## RbNaP2O6 [P1]
HSE06 results
computed electronic band gap: 6.86 eV

## ThAu2P2 [I4_1/amd]
r2SCAN results
computed electronic band gap: 0.00 eV

## InCrSn2Se6 [P-31m]
r2SCAN+rVV10 results
average volume per atom: 26.6 A^3/atom

## Mg2HfRu2 [I4/mmm]
r2SCAN results
formation energy from the elements: -0.33 eV/atom